Pb2 S3 Sn1 (Immm), under biaxial strain of +0.5% in the (010) plane | SG4 | E(ε) − E(0): 0.573 meV/atom | ⟨σ∥⟩ (tension positive): 0.798 GPa